{"compound": "CuKTeSe3", "space_group": "No. 11", "method": "r²SCAN+rVV10", "nearest neighbours (Cu–Se) [Å]": 2.43, "nearest neighbours (Te–Se) [Å]": 2.70, "nearest neighbours (K–Se) [Å]": 3.28}